1. Sn2HfZrO6 (space group P4/mmm): DFT-PBEsol (remark: doubtful) hole mass (harmonic mean over directions) 0.373 m_e
2. B2 rubidium chloride, under biaxial strain of -1% in the (110) plane: GLLB-SC (remark: doubtful) hole mass (harmonic mean over directions) 1.673 m_e
3. chalcopyrite CdSiAs2 (space group I-42d): DFT-r2SCAN hole mass (harmonic mean over directions) 0.158 m_e
4. tetragonal cesium tin iodide: LAK hole mass (harmonic mean over directions) 0.084 m_e
5. Cs2Al2SO3 (space group R-3m), +1.5% biaxial strain in the (0001) plane: DFT-PBE (remark: doubtful) hole mass (harmonic mean over directions) 1.817 m_e, energy relative to the unstrained cell 5.392 meV/atom
6. cubic perovskite CsCaBr3 (space group Pm-3m): DFT-PBE hole mass (harmonic mean over directions) 1.444 m_e
7. calcite-type gallium borate, under biaxial strain of +3% in the (10$\bar{1}$0) plane: DFT (LDA) (remark: doubtful) hole mass (harmonic mean over directions) 1.531 m_e
8. novgorodovaite (CaCH$_2$O$_3$Cl), under biaxial strain of -0.5% in the (001) plane: DFT-r2SCAN (remark: doubtful) hole mass (harmonic mean over directions) 2.820 m_e